Within r2SCAN meta-GGA, the yttrium dititanate(111) surface (C2/m) (O-terminated, with O and Y beneath, from the bulk band edges) is found to have an ionization energy of 6.58 eV.
Within r2SCAN meta-GGA, the barium titanate(110) surface (C2221) (terminated by BaO (out of Ba2Ti2O2), with 2 O, BaTi2O (out of Ba2Ti2O2) and 4 O beneath) is found to have a surface energy of 1.00 J/m^2.
Within r²SCAN+rVV10, the BaAgAsS3(001) surface (C2/m) (Ba-terminated, with AsS2 beneath, from the bulk band edges) is found to have an ionization energy of 4.45 eV.
Interstitial H in Ca5ZnO6 (C2/m) was studied in HSE06 hybrid DFT, where its charge-state transition level (1+/1-) referenced to the VBM equals 3.84 eV and its charge-state transition level (1+/1-) under the CBM equals 1.31 eV.
the InAlP2(100) surface (P-4m2) (InP-terminated, with AlP beneath, from the bulk band edges) was studied in r2SCAN meta-GGA, where its electron affinity (EA) equals 3.58 eV.
Ca3Ge2As4 (P21/c) was studied in r2SCAN meta-GGA, where its calculated energy gap equals 0.92 eV.
Hf5TaC6 (C2/m) was studied in r2SCAN meta-GGA, where its formation energy from the elements equals -1.05 eV/atom.
Within HSE06 hybrid DFT, the (1-11) surface of Cs2Al2O(PO4)2 (P-1) (ending in O over O and AlO, from the bulk band edges) is found to have an electron affinity (EA) of 1.62 eV.
Within r2SCAN meta-GGA, the Dy_Sr + Sr_Dy antisite pair in Sr2DyNbO6 (P21/c) (charge: 0) is found to have a close anti-site pair energy of 1.51 eV.
Within r2SCAN meta-GGA, the (010) surface of Ti3SnC (Cmcm) (ending in Sn over 2 Ti) is found to have an electron work function of 4.71 eV.
The point defect Ga_i in Sr3Ga2P4 (C2/c) was studied in r²SCAN with HSE06 band edges (remark: further charges may be stable), where its charge-state transition level (3+/1+) referenced to the VBM equals 0.53 eV, its charge-state transition level (3+/1+) under the CBM equals 1.25 eV, its charge-state transition level (1+/0) referenced to the VBM equals 1.54 eV and its charge-state transition level (1+/0) under the CBM equals 0.23 eV.
Within r²SCAN+rVV10 with HSE06 band edges, Sb vacancy in Ba2GeSb4S10 (P42/mbc) (site 8h at 0.13 0.41 0) (remark: further charges may be stable) is found to have a charge-state transition level (1+/1-) referenced to the VBM of 0.94 eV, a charge-state transition level (1+/1-) under the CBM of 0.92 eV, a charge-state transition level (1-/3-) referenced to the VBM of 1.07 eV and a charge-state transition level (1-/3-) under the CBM of 0.79 eV.
Within HSE06 hybrid DFT, the Ag2CdSiTe2Se2(113) surface (Fmm2) (Ag-terminated, with Se beneath, from the bulk band edges) is found to have an electron affinity (EA) of 4.55 eV.
Within r²SCAN+rVV10, the Sm(NH2SO3)3·H2O(100) surface (P-1) (terminated by half a plane of O, with O beneath) is found to have a displacement of surface oxygen atoms away from the middle of the slab of 0.19 Å.
Within r²SCAN+rVV10, La6Co2Ni (P-31m) is found to have a formation energy from the elements of 0.02 eV/atom.
Ti3ICl7 (Cm) was studied in r²SCAN+U+rVV10, where its energy above the convex hull equals 21 meV atom⁻¹, its density equals 3.03 g/cc and its formation energy per atom including spin-orbit coupling equals -1.754 eV/atom.
The point defect Mn_Cu in barium copper sulfur fluoride (P4/nmm) was studied in r²SCAN with HSE06 band edges, where its unpaired-electron count n_unp at a net charge of +1 equals 5, its unpaired-electron count n_unp at a net charge of 0 equals 4 and its unpaired-electron count n_unp at a net charge of -1 equals 3.
Within HSE06 hybrid DFT, CrTa2F12 (P-1) is found to have a calculated band gap energy E_g of the free-standing monolayer of 3.66 eV.
Within r²SCAN+rVV10 with HSE06 band edges, the point defect V_Te in molybdenum ditelluride (P-6m2) (2g (0, 0, 0.4), in the defect's most favourable growth limit) is found to have an E_form at the VBM (q = 0) of 2.50 eV, an E_form at the VBM (q = -1) of 3.41 eV and an E_form at the VBM (q = -2) of 4.60 eV.
Within r²SCAN+rVV10 with HSE06 band edges, the point defect N_Se in Mg2TeSe (Cm) (2a site at (0.18, 0, 0.05)) (remark: further charges may be stable) is found to have a charge-state transition level (0/1-) referenced to the VBM of 0.53 eV and a charge-state transition level (0/1-) under the CBM of 2.48 eV.
Within HSE06 hybrid DFT, the chalcopyrite BeSiAs2(001) surface (terminated by half a plane of As, with BeSi beneath, from the bulk band edges) is found to have an ionization energy of 5.83 eV.
The (10-10) surface of BaIrSbO6 (P312) (ending in half a plane of BaO2 over Sb, from the bulk band edges) was studied in r2SCAN meta-GGA, where its ionization energy equals 4.77 eV.
S vacancy in Cu3PS4 (Pmn21) (site 4b at 0.24 0.67 0.62, in the growth that favours it most) was studied in r²SCAN with HSE06 band edges (remark: further charges may be stable), where its defect formation energy E^f for a mid-gap Fermi level equals 1.25 eV.
The point defect H_i in CdZn4Se4S (Imm2) (growth conditions most conducive to defect formation) was studied in r²SCAN with HSE06 band edges, where its E_form at the VBM (q = +1) equals 0.58 eV and its E_form at the VBM (q = -1) equals 4.08 eV.